Computed values

Within DD-PBE0 on HSE06 geometries, the Mn_Zr defect in baddeleyite (ZrO2) (charge +2, spin 1/2, about C1 symmetry, nucleus: Zr with 7 O at 2.03 to 2.33 Å, 3.94 Å from the atom with the most spin) (remark: hardly checked against measurements for such a metal; the ground state is unsure; may be spin-contaminated; the isotropic part lacks core polarization) is found to have an anisotropic component (A∥ − A_iso)/2 of the ⁹¹Zr hyperfine tensor of -1.06 MHz.
Within r²SCAN + transition-state theory, low-density a-InGaZnO4 (5.53 g/cm³) with interstitial H (S6 (168-atom structural model)) (remark: a learned potential made the glass; the activation energy is too high, to judge by measurements) is found to have a base-10 logarithm of the defect diffusivity in cm²/s at 100 °C in the +1 charge state of -19.3, a base-10 logarithm of the defect diffusivity in cm²/s at 200 °C in the +1 charge state of -15.8, a base-10 logarithm of the defect diffusivity in cm²/s at 300 °C in the +1 charge state of -13.5 and a base-10 logarithm of the defect diffusivity in cm²/s at 400 °C in the +1 charge state of -11.9.
Within HSE, N-on-O substitution near the SiO2/polar Al0.25Ga0.75N interfaces (5.5 Å from the N-face Al0.25Ga0.75N (000-1) interface (interface 2) into the amorphous SiO2, bonded to 2 Si) (remark: one site in one model) is found to have a net spin moment, q = +2 of 1 μB, a shortest bond length of the N atom, to O, charge state +2 of 1.303 Å, an IAO charge on the nitrogen atom (q = +2) of -0.34 e and a maximum Hirshfeld spin moment on a single atom (N), charge state +2 of 0.52 μB.
the gas-phase CH3CH2I oxidative addition to Rh(Me-amd)(CO) (product Rh(Me-amd)(C2H5)I(CO)) (Me-amd: N,N'-dimethylacetamidinate) was studied in ωB97M-V//ωB97X-D3(BJ) (remark: this method missed its lab check on transition metals' reaction enthalpies), where its 298 K reaction enthalpy equals -169.9 kJ/mol, its Gibbs free energy of reaction at 100 °C and 1 bar equals -99.6 kJ/mol, its Gibbs free energy of reaction at 200 °C and 1 bar equals -80.0 kJ/mol, its Gibbs free energy of reaction at 300 °C and 1 bar equals -60.4 kJ/mol and its Gibbs free energy of reaction at 400 °C and 1 bar equals -40.9 kJ/mol.
An O atom (bonded to 2 Ga and 1 Zn at 1.83 to 1.91 Å) in amorphous Ga-Zn-O with Ga:Zn = 1:2 (sample 5, generated by quenching, no defect introduced) was studied in HSE06 on r²SCAN geometries (remark: such values missed their lab check; a learned potential made the glass), where its nuclear quadrupole coupling constant C_Q of ¹⁷O equals 6.02 MHz.
Within HSE06 on r²SCAN geometries, a Ga atom (bonded to 5 O at 1.87 to 2.09 Å) in amorphous In-Ga-O with In:Ga = 1:2 (sample 5, generated by quenching, no defect introduced) (remark: such values missed their lab check; a learned potential made the glass) is found to have a ⁷¹Ga quadrupole coupling constant (C_Q) of 15.3 MHz.
Within r²SCAN, the Mg_Ga-Be_i complex in GaN (charge +1, atom: N with 1 Be at 1.66 Å, 3 Ga at 1.99 to 2.06 Å and 1 Mg at 2.11 Å, 1.7 Å from the defect) is found to have a ground-state Bader charge of N of -1.93 e and a N Bader charge variation ΔQ with respect to the perfect lattice of -0.32 e.
the reaction chd* → cyclo[CH2CHCHCHCHCH]* + H* on Ir(111) precovered with 1.9 (MeCp) per nm² (1.61 nm² cell, chd: 1,3-cyclohexadiene) was studied in harmonic transition-state theory on RPBE//rev-vdW-DF2 (remark: any barrier to entering the layer is left out; may be too fast, as any rise to the separated fragments isn't counted), where its log10 of the probability of reaction per impinging gas molecule at 300 °C, provided the layer does not block it equals -11.3.
An O atom (bonded to 1 H at 0.96 Å, 1 In at 2.14 Å and 1 Zn at 2.26 Å; bonded to the added H; 4.7 Å into the amorphous InGaZnO4 from the interface) at C on O's site with added H (charge +5; 2.7 Å into the amorphous InGaZnO4 from the interface) in a stack of all-amorphous Al2O3-on-InGaZnO4 stack was studied in PBEsol ΔSCF on HSE06 geometries (remark: atoms' shifts narrowly missed their lab check; one small model of the interface; includes a wider rearrangement of the stack; atoms move off their sites), where its O 1s BE shift vs. the same atom without the defect equals 1.99 eV, its initial-state contribution to the O 1s core-level shift relative to the same atom without the defect equals 1.41 eV and its O 1s ΔBE, final-state part (with defect minus without, same atom) equals 0.58 eV.
Within HSE06 on r²SCAN geometries, an O atom (bonded to 1 In and 3 Zn; 3.15 Å from the defect) at interstitial H (charge +1; as a hydroxyl; nearest metals Zn at 2.4 Å, Zn at 2.5 Å, In at 2.6 Å, In at 2.7 Å and In at 2.7 Å) in amorphous In-Zn-O with In:Zn = 1:3 (remark: such values missed their lab check; a learned potential made the glass) is found to have a nuclear quadrupole coupling constant C_Q of ¹⁷O of 2.80 MHz.
A surface Ta atom (bonded to H and 10 Ta; level with the adsorbate-free surface's top heavy atom; one of 2 alike) beside reacted MgCp2 (split into C10H8Mg (on Ta) and 2 × H (on Ta)) on bare Ta(110) surface (adsorption density 0.81 nm⁻²) was studied in r²SCAN+rVV10 (remark: other products may be lower), where its interatomic distance between bonded Ta and H atoms equals 1.93 Å, its Ta-Ta bond length (min) equals 2.78 Å and its maximum Ta–Ta bond length equals 3.30 Å.
Within r²SCAN ΔSCF on r²SCAN+rVV10 geometries, a C atom (in a molecule with no bond to the surface; bonded to 2 F and C; one of 2 alike) of intact adsorbed hexafluorobutadiene on amorphous Al2O3 with 7.2 OH per nm² (coverage 0.90 per nm²) (remark: its lab check passed, but had no case like this; one small patch, and a learned potential made the glass; the surface is metastable, as it has a lower form) is found to have a C 1s BE (vs. E_vac of the adsorbate-free surface, one-point calibration to experiment) of 295.17 eV.